HSE06 hybrid DFT predicts that Ba8Sb4H2O [I4/mmm] has a computed lowest direct bandgap of 1.14 eV, a bandgap calculated with spin–orbit coupling (SOC) of 0.94 eV and a computed spin-orbit-corrected direct band-gap energy of 0.94 eV.